a-InGaZnO4 (cooling rate 3 K/ps), Ga atom (bonded to 4 O; 3.46 Å from the defect) at an O vacancy holding one H (charge +1; as H on metal; the missing O was bonded to 2 In and 1 Zn; nearest metals Zn at 2.1 Å, In at 2.1 Å, In at 2.1 Å, Ga at 3.0 Å and Zn at 3.5 Å)
functional: HSE06 on r2SCAN geometries
remark: such values missed their lab check; a learned potential made the glass
quadrupole interaction constant C_Q of the ⁷¹Ga nucleus: 17.9 MHz